At the rev-vdW-DF2 level, tetragonal CuH4WNTe4 (I-4, tetragonal) shows a lowest Γ-point phonon frequency excluding acoustic modes (imaginary reported as negative) of 44.53 1/cm.